Relaxed structures from a DFT study of interstitial Cu at the Ga core of the 30° Shockley partial in GaSb (F-43m)

They can include metastable forms and reference structures, such as a clean host or a free molecule. Learned potentials proposed many of the starting structures, and made any amorphous part.

The defect in the dipole's cell (CuGa288Sb288, charge +3), relaxed in r2SCAN:
577
Lattice="23.1983 -21.2788 1.0439 21.9976 21.2788 -0.9209 0 0 17.3492" pbc="T T T"
Sb 13.512 10.174 -0.385
Ga 16.036 11.046 -0.253
Ga 31.071 11.068 -0.312
Sb 18.6 6.638 -0.197
Sb 26.125 6.626 -0.158
Ga 21.11 7.511 -0.162
Ga 28.619 7.508 -0.211
Sb 21.08 10.168 -0.182
Sb 28.587 10.16 -0.226
Ga 23.585 11.046 -0.177
Sb 16.065 13.712 -0.229
Ga 18.585 14.591 -0.158
Ga 26.087 14.589 -0.174
Sb 23.707 3.086 -0.068
Ga 18.67 3.983 -0.12
Ga 26.199 3.973 -0.089
Sb 23.587 13.705 -0.144
Sb 26.116 17.246 -0.096
Sb 18.652 17.253 -0.071
Ga 21.174 18.15 -0.045
Sb 21.343 -0.448 0.082
Ga 23.835 0.432 0.066
Ga 16.461 0.45 0.064
Ga 21.5 -3.102 0.202
Sb 14.017 -0.48 0.152
Ga 14.035 -3.142 0.305
Ga 29.066 -3.108 0.285
Sb 31.683 -7.52 0.446
Ga 11.607 -6.823 0.499
Sb 11.624 -4.21 0.505
Sb 34.212 -3.924 0.461
Sb 9.075 -7.579 0.636
Ga 34.2 -6.603 0.551
Ga 6.604 -3.128 0.763
Ga 36.737 -3.037 0.877
Sb 6.647 -0.451 0.926
Ga 4.21 0.483 1.038
Sb 44.596 -0.462 1.172
Sb 36.704 -0.357 1.177
Ga 42.125 0.451 1.238
Sb 4.566 3.123 1.299
Ga 7.123 3.99 1.37
Sb 7.179 6.65 1.48
Ga 37.306 4.084 1.614
Sb 37.352 6.716 1.656
Ga 9.716 7.495 1.696
Sb 12.359 3.045 1.832
Ga 32.357 7.569 1.81
Sb 32.339 10.207 1.829
Ga 12.254 11.084 1.759
Sb 34.824 3.238 1.857
Sb 14.808 6.633 1.865
Sb 29.883 6.639 1.949
Sb 17.306 10.174 1.929
Ga 27.335 11.039 1.95
Sb 10.364 -0.672 2.001
Ga 14.866 3.974 1.953
Ga 29.941 3.986 2.035
Sb 22.369 6.627 2.018
Ga 17.325 7.513 1.957
Ga 24.87 7.505 2.011
Sb 24.837 10.16 1.99
Ga 19.82 11.05 1.983
Sb 19.835 13.712 2.016
Sb 27.327 13.691 1.977
Ga 22.344 14.594 2.033
Sb 19.941 3.092 2.073
Sb 27.459 3.088 2.085
Ga 22.442 3.971 2.088
Sb 22.398 17.254 2.12
Ga 24.904 18.151 2.098
Sb 25.129 -0.454 2.231
Sb 32.475 -0.453 2.191
Ga 27.619 0.435 2.201
Ga 22.774 -17.261 2.34
Sb 17.611 -0.448 2.294
Ga 12.734 0.438 2.265
Ga 20.099 0.442 2.251
Sb 20.273 -18.164 2.375
Sb 22.838 -14.606 2.432
Ga 25.349 -13.723 2.442
Ga 22.834 -6.64 2.448
Sb 22.771 -3.984 2.38
Ga 17.755 -3.102 2.401
Ga 25.275 -3.108 2.389
Ga 17.852 -13.698 2.493
Sb 25.371 -11.065 2.479
Sb 17.855 -11.049 2.523
Ga 20.355 -10.172 2.477
Ga 27.886 -10.19 2.526
Sb 20.331 -7.518 2.461
Sb 27.875 -7.531 2.504
Ga 15.314 -6.658 2.538
Sb 15.272 -4.004 2.483
Sb 30.346 -3.99 2.497
Ga 30.39 -6.651 2.588
Ga 10.334 -3.26 2.611
Ga 32.854 -3.073 2.554
Sb 32.939 -11.104 2.691
Ga 12.847 -10.214 2.662
Sb 12.832 -7.573 2.692
Sb 35.471 -7.516 2.749
Ga 34.721 0.746 2.747
Ga 7.821 -6.712 2.821
Sb 7.837 -4.069 2.878
Ga 37.995 -6.644 2.957
Sb 38.045 -3.972 3.029
Ga 8.107 0.455 2.987
Ga 40.591 -3.121 3.136
Sb 3.047 -0.459 3.211
Sb 40.801 -0.455 3.339
Ga 0.575 0.458 3.274
Ga 38.318 0.455 3.377
Sb 8.431 3.069 3.526
Sb 38.528 3.118 3.72
Ga 36.108 7.572 3.849
Ga 10.999 3.883 3.924
Sb 10.993 6.572 3.896
Ga 33.616 4.186 4.02
Sb 33.586 6.789 3.995
Ga 13.513 7.495 4.008
Sb 13.514 10.174 3.954
Ga 31.09 11.058 4.023
Sb 18.595 6.629 4.142
Ga 28.63 7.521 4.123
Sb 28.594 10.172 4.11
Ga 16.031 11.064 4.08
Sb 16.049 13.736 4.1
Sb 16.151 3.09 4.166
Sb 31.205 3.092 4.186
Ga 18.666 3.972 4.223
Ga 26.202 3.971 4.248
Sb 26.137 6.627 4.178
Ga 21.105 7.507 4.178
Sb 21.081 10.167 4.154
Ga 23.588 11.048 4.162
Sb 23.598 13.708 4.191
Ga 18.572 14.6 4.18
Ga 26.102 14.594 4.162
Sb 26.153 17.255 4.237
Sb 23.712 3.088 4.269
Sb 18.628 17.263 4.267
Ga 21.147 18.154 4.293
Sb 28.794 -0.46 4.427
Sb 21.394 -0.448 4.409
Ga 16.297 0.445 4.435
Ga 23.88 0.436 4.393
Ga 31.258 0.411 4.373
Sb 24.003 -18.159 4.504
Ga 26.524 -17.259 4.519
Ga 21.512 -3.102 4.539
Sb 13.793 -0.475 4.546
Ga 19.025 -17.262 4.553
Sb 19.084 -14.605 4.643
Sb 26.597 -14.603 4.615
Ga 21.586 -13.719 4.606
Sb 21.602 -11.061 4.643
Ga 24.109 -10.183 4.643
Sb 24.09 -7.525 4.627
Ga 19.078 -6.642 4.632
Sb 19.019 -3.988 4.567
Sb 26.542 -3.997 4.582
Ga 14.009 -3.123 4.647
Ga 29.048 -3.107 4.629
Ga 29.122 -13.726 4.682
Sb 29.156 -11.062 4.709
Ga 16.606 -10.175 4.703
Sb 16.583 -7.527 4.692
Ga 26.6 -6.654 4.657
Sb 14.118 -11.076 4.797
Ga 31.682 -10.186 4.833
Sb 31.694 -7.509 4.779
Ga 11.544 -6.647 4.846
Sb 34.237 -3.891 4.783
Ga 34.213 -6.579 4.877
Sb 11.52 -3.978 4.858
Sb 9.069 -7.572 4.974
Ga 6.666 -3.144 5.094
Ga 36.805 -3.093 5.215
Sb 6.913 -0.477 5.204
Ga 4.415 0.455 5.328
Ga 34.874 0.701 5.256
Sb 44.472 -0.452 5.52
Sb 37.177 -0.466 5.606
Ga 41.982 0.457 5.584
Sb 4.596 3.112 5.626
Ga 7.138 3.982 5.689
Sb 7.191 6.645 5.805
Ga 37.337 4.078 5.915
Sb 37.364 6.712 5.992
Ga 9.723 7.496 6.026
Sb 34.873 3.209 6.105
Ga 12.253 11.091 6.094
Sb 12.32 3.026 6.189
Sb 14.796 6.617 6.208
Ga 32.348 7.585 6.196
Sb 32.337 10.219 6.19
Ga 14.846 3.951 6.298
Ga 29.935 3.99 6.33
Sb 29.877 6.644 6.29
Ga 17.315 7.507 6.291
Ga 24.875 7.502 6.346
Sb 17.301 10.171 6.257
Sb 24.837 10.158 6.328
Ga 19.817 11.048 6.316
Ga 27.335 11.033 6.291
Sb 19.835 13.71 6.343
Sb 27.321 13.684 6.322
Sb 19.949 3.093 6.411
Sb 27.455 3.089 6.427
Ga 22.45 3.971 6.428
Sb 22.374 6.626 6.354
Ga 22.346 14.596 6.362
Sb 22.403 17.257 6.441
Ga 24.91 18.159 6.418
Sb 32.733 -0.391 6.468
Sb 17.648 -0.452 6.569
Sb 25.095 -0.457 6.601
Ga 20.132 0.443 6.555
Ga 27.57 0.436 6.585
Sb 20.241 -18.162 6.711
Ga 22.752 -17.262 6.677
Sb 22.768 -3.986 6.724
Ga 17.758 -3.105 6.726
Ga 25.27 -3.11 6.732
Sb 22.828 -14.605 6.769
Ga 17.858 -13.697 6.826
Ga 25.34 -13.716 6.781
Sb 25.371 -11.058 6.815
Ga 20.356 -10.172 6.818
Sb 20.329 -7.518 6.806
Sb 27.887 -7.519 6.839
Ga 22.831 -6.642 6.791
Sb 15.276 -4.007 6.803
Sb 30.373 -3.965 6.825
Ga 12.569 0.423 6.764
Sb 17.857 -11.048 6.864
Ga 27.889 -10.181 6.865
Ga 15.321 -6.661 6.863
Ga 30.406 -6.632 6.92
Ga 32.887 -3.031 6.872
Sb 32.942 -11.103 7.026
Ga 12.847 -10.215 6.964
Sb 12.836 -7.576 6.958
Sb 35.468 -7.507 7.085
Ga 10.304 -3.256 7.136
Ga 7.816 -6.725 7.167
Ga 37.996 -6.656 7.316
Sb 7.814 -4.085 7.253
Sb 38.043 -3.989 7.408
Ga 40.584 -3.119 7.493
Sb 3.089 -0.448 7.462
Ga 0.608 0.46 7.536
Ga 7.936 0.482 7.491
Sb 10.288 -0.665 7.747
Sb 40.772 -0.454 7.769
Ga 38.298 0.498 7.861
Sb 8.393 3.092 7.882
Sb 38.517 3.15 8.069
Sb 10.982 6.58 8.238
Ga 36.11 7.579 8.181
Ga 10.976 3.895 8.274
Ga 33.634 4.026 8.32
Sb 33.626 6.678 8.318
Ga 13.506 7.498 8.345
Sb 13.512 10.176 8.288
Ga 16.037 11.046 8.417
Ga 31.073 11.065 8.37
Sb 16.067 13.712 8.436
Sb 16.168 3.087 8.501
Sb 31.176 3.123 8.512
Sb 18.6 6.639 8.476
Sb 26.129 6.624 8.521
Ga 21.109 7.512 8.512
Ga 28.624 7.504 8.468
Sb 21.079 10.17 8.49
Sb 28.589 10.157 8.452
Ga 23.585 11.048 8.497
Sb 23.585 13.707 8.528
Ga 18.586 14.592 8.514
Ga 26.085 14.59 8.5
Ga 31.397 0.482 8.607
Sb 23.714 3.085 8.613
Ga 18.67 3.984 8.554
Ga 26.208 3.97 8.593
Sb 26.113 17.248 8.577
Sb 18.655 17.254 8.598
Ga 21.176 18.153 8.627
Sb 28.913 -0.451 8.723
Ga 16.46 0.45 8.74
Sb 24.006 -18.159 8.827
Ga 26.529 -17.262 8.84
Sb 14.016 -0.48 8.828
Sb 21.353 -0.447 8.766
Ga 23.849 0.432 8.76
Ga 19.023 -17.257 8.901
Sb 26.601 -14.605 8.942
Ga 21.586 -13.717 8.946
Sb 19.006 -3.983 8.908
Sb 26.558 -3.986 8.917
Ga 21.502 -3.101 8.88
Sb 19.084 -14.601 8.983
Ga 29.128 -13.736 9.011
Sb 21.607 -11.06 8.981
Sb 29.158 -11.069 9.043
Ga 16.596 -10.178 9.041
Ga 24.114 -10.178 8.982
Sb 16.568 -7.526 9.034
Sb 24.1 -7.52 8.964
Ga 19.065 -6.639 8.972
Ga 26.611 -6.645 8.992
Ga 14.035 -3.142 8.98
Ga 29.07 -3.103 8.959
Sb 14.096 -11.054 9.134
Sb 31.691 -7.51 9.117
Sb 34.222 -3.891 9.121
Ga 31.682 -10.188 9.168
Ga 11.607 -6.823 9.175
Ga 34.208 -6.58 9.217
Sb 11.624 -4.21 9.181
Sb 9.076 -7.581 9.314
Ga 6.602 -3.128 9.436
Ga 36.77 -3.067 9.574
Sb 6.641 -0.45 9.596
Ga 4.202 0.483 9.706
Sb 44.598 -0.458 9.839
Ga 42.128 0.453 9.896
Sb 36.966 -0.41 10.003
Sb 4.564 3.122 9.972
Ga 7.12 3.99 10.043
Sb 7.178 6.65 10.154
Ga 37.33 4.073 10.279
Sb 37.361 6.708 10.33
Ga 9.716 7.496 10.37
Ga 12.253 11.087 10.431
Sb 12.358 3.045 10.506
Sb 34.842 3.25 10.526
Sb 14.808 6.633 10.539
Ga 32.367 7.559 10.495
Sb 32.343 10.2 10.51
Ga 14.864 3.974 10.627
Sb 29.891 6.634 10.63
Ga 17.324 7.514 10.63
Sb 17.306 10.175 10.602
Ga 27.334 11.04 10.624
Sb 10.36 -0.671 10.674
Sb 19.941 3.094 10.748
Ga 29.959 3.978 10.712
Sb 22.368 6.628 10.692
Ga 24.869 7.506 10.685
Sb 24.835 10.162 10.664
Ga 19.819 11.051 10.656
Sb 19.834 13.712 10.689
Sb 27.325 13.692 10.651
Ga 22.343 14.595 10.707
Sb 27.475 3.086 10.768
Ga 22.442 3.972 10.763
Sb 22.397 17.256 10.794
Ga 24.903 18.153 10.772
Sb 32.518 -0.454 10.867
Sb 25.168 -0.45 10.921
Ga 12.73 0.438 10.939
Ga 20.097 0.444 10.927
Ga 27.674 0.433 10.903
Sb 20.268 -18.161 11.042
Ga 22.77 -17.26 11.011
Sb 17.609 -0.448 10.969
Sb 22.838 -14.605 11.104
Ga 25.349 -13.722 11.115
Sb 20.335 -7.516 11.136
Ga 22.838 -6.637 11.124
Sb 22.778 -3.981 11.056
Ga 17.755 -3.101 11.076
Ga 25.283 -3.105 11.067
Ga 17.857 -13.698 11.167
Sb 25.373 -11.063 11.153
Sb 17.858 -11.049 11.198
Ga 20.358 -10.17 11.151
Ga 27.888 -10.188 11.2
Sb 27.88 -7.527 11.177
Ga 15.314 -6.658 11.213
Sb 15.271 -4.004 11.158
Sb 30.355 -3.986 11.17
Ga 32.868 -3.079 11.228
Ga 34.828 0.696 11.156
Ga 12.849 -10.214 11.337
Ga 30.396 -6.648 11.261
Ga 10.332 -3.259 11.285
Sb 32.939 -11.103 11.365
Sb 12.833 -7.574 11.367
Sb 35.473 -7.511 11.42
Ga 7.82 -6.711 11.496
Ga 38.007 -6.676 11.638
Sb 7.835 -4.068 11.552
Sb 38.07 -4.012 11.712
Ga 8.101 0.456 11.659
Ga 40.61 -3.13 11.817
Sb 3.046 -0.457 11.884
Ga 0.574 0.459 11.947
Sb 40.896 -0.471 12.047
Ga 38.447 0.452 12.078
Sb 8.429 3.069 12.199
Sb 38.55 3.118 12.398
Ga 36.12 7.571 12.521
Ga 10.997 3.882 12.598
Sb 10.992 6.571 12.57
Sb 13.513 10.173 12.627
Ga 33.651 4.157 12.721
Sb 33.606 6.769 12.677
Ga 13.511 7.494 12.681
Ga 31.089 11.059 12.698
Sb 16.149 3.09 12.839
Sb 18.593 6.631 12.816
Ga 28.629 7.521 12.797
Sb 21.08 10.168 12.828
Sb 28.593 10.172 12.784
Ga 23.586 11.049 12.835
Ga 16.034 11.052 12.759
Sb 16.054 13.72 12.785
Ga 26.101 14.595 12.836
Sb 23.713 3.089 12.942
Sb 31.231 3.098 12.878
Ga 18.663 3.974 12.896
Ga 26.204 3.973 12.922
Sb 26.136 6.628 12.851
Ga 21.103 7.509 12.852
Sb 23.597 13.71 12.865
Ga 18.576 14.591 12.859
Sb 26.152 17.257 12.912
Sb 18.634 17.254 12.951
Ga 21.152 18.151 12.974
Sb 21.397 -0.447 13.08
Sb 28.897 -0.447 13.132
Ga 16.292 0.446 13.108
Ga 23.884 0.437 13.064
Ga 31.399 0.43 13.108
Sb 24 -18.158 13.176
Ga 19.04 -17.258 13.23
Ga 26.522 -17.259 13.192
Sb 19.02 -3.987 13.242
Ga 21.513 -3.101 13.213
Sb 13.789 -0.475 13.22
Sb 19.093 -14.602 13.318
Sb 26.597 -14.602 13.289
Ga 21.593 -13.715 13.28
Sb 21.607 -11.058 13.318
Ga 24.114 -10.178 13.317
Sb 24.097 -7.519 13.302
Ga 19.08 -6.641 13.306
Ga 26.609 -6.646 13.332
Sb 26.557 -3.987 13.257
Ga 14.008 -3.123 13.321
Ga 29.068 -3.101 13.309
Ga 29.121 -13.726 13.356
Sb 29.157 -11.061 13.383
Ga 16.61 -10.175 13.377
Sb 16.585 -7.526 13.367
Sb 14.122 -11.077 13.471
Ga 31.683 -10.187 13.507
Sb 31.695 -7.51 13.454
Ga 11.543 -6.646 13.519
Sb 11.518 -3.977 13.532
Sb 34.232 -3.895 13.467
Sb 9.068 -7.572 13.648
Ga 34.215 -6.585 13.554
Ga 34.994 0.72 13.673
Ga 6.664 -3.142 13.768
Ga 36.81 -3.15 13.887
Sb 6.912 -0.476 13.878
Ga 4.413 0.455 14.003
Sb 44.505 -0.458 14.214
Sb 37.306 -0.534 14.279
Ga 42.028 0.456 14.291
Sb 4.594 3.112 14.3
Ga 7.137 3.981 14.363
Sb 7.19 6.644 14.479
Ga 37.367 4.087 14.594
Sb 37.373 6.717 14.669
Ga 9.722 7.494 14.7
Sb 34.921 3.167 14.823
Ga 12.252 11.085 14.768
Sb 12.319 3.026 14.863
Sb 14.795 6.617 14.882
Ga 32.351 7.58 14.866
Sb 17.302 10.167 14.938
Sb 32.338 10.215 14.862
Ga 14.845 3.951 14.972
Ga 29.933 3.993 15.008
Sb 22.371 6.627 15.026
Sb 29.877 6.646 14.962
Ga 17.315 7.504 14.969
Ga 24.872 7.504 15.017
Sb 24.835 10.159 15.001
Ga 19.818 11.044 14.993
Ga 27.333 11.034 14.963
Sb 19.838 13.706 15.023
Sb 27.321 13.686 14.996
Ga 22.347 14.593 15.039
Sb 19.946 3.094 15.083
Sb 27.455 3.089 15.099
Ga 22.446 3.972 15.098
Sb 22.407 17.253 15.121
Ga 24.913 18.158 15.096
Sb 17.644 -0.452 15.239
Ga 20.125 0.443 15.222
Ga 27.582 0.434 15.247
Sb 25.103 -0.456 15.265
Sb 32.905 -0.382 15.289
Sb 20.254 -18.16 15.39
Ga 22.762 -17.26 15.354
Sb 22.833 -14.603 15.445
Sb 22.77 -3.985 15.397
Ga 17.757 -3.105 15.399
Ga 25.273 -3.109 15.404
Ga 12.569 0.423 15.439
Ga 17.868 -13.694 15.501
Ga 25.344 -13.714 15.456
Sb 25.374 -11.055 15.49
Sb 17.86 -11.046 15.539
Ga 20.359 -10.17 15.492
Ga 27.892 -10.178 15.54
Sb 20.331 -7.516 15.48
Sb 27.891 -7.515 15.515
Ga 15.32 -6.661 15.537
Ga 22.833 -6.64 15.464
Sb 15.275 -4.008 15.477
Sb 30.385 -3.96 15.505
Ga 12.847 -10.215 15.636
Sb 12.836 -7.576 15.631
Ga 30.412 -6.629 15.597
Ga 32.907 -3.043 15.58
Sb 32.94 -11.106 15.701
Sb 35.465 -7.515 15.763
Ga 7.815 -6.722 15.84
Ga 10.304 -3.255 15.81
Sb 7.814 -4.083 15.927
Ga 37.994 -6.672 15.997
Sb 38.036 -4.006 16.095
Sb 3.102 -0.45 16.146
Cu 35.474 0.314 16.063
Ga 40.578 -3.132 16.171
Ga 0.625 0.459 16.228
Ga 7.937 0.482 16.166
Sb 10.289 -0.664 16.423
Sb 40.789 -0.467 16.461
Ga 38.327 0.527 16.544
Sb 8.393 3.092 16.557
Sb 38.532 3.174 16.761
Ga 10.976 3.894 16.949
Sb 10.982 6.579 16.913
Ga 36.106 7.581 16.854
Ga 33.625 4.019 17.012
Sb 33.624 6.674 16.988
Ga 13.506 7.496 17.021
Sb 16.168 3.087 17.175
Sb 31.165 3.121 17.187
Ga 31.37 0.48 17.309
Sb 28.892 -0.457 17.393
Sb 24.011 -18.159 17.506
Ga 26.532 -17.263 17.517
Ga 19.044 -17.251 17.582
Sb 26.601 -14.606 17.618
Ga 21.591 -13.715 17.622
Sb 24.099 -7.521 17.638
Ga 19.064 -6.639 17.645
Sb 19.004 -3.984 17.581
Sb 26.554 -3.988 17.59
Sb 19.089 -14.597 17.662
Ga 29.127 -13.739 17.687
Sb 21.609 -11.058 17.656
Sb 29.155 -11.072 17.718
Ga 16.595 -10.179 17.715
Ga 24.115 -10.178 17.656
Sb 16.567 -7.527 17.707
Ga 26.61 -6.646 17.667
Sb 14.094 -11.053 17.807
Ga 31.678 -10.195 17.844
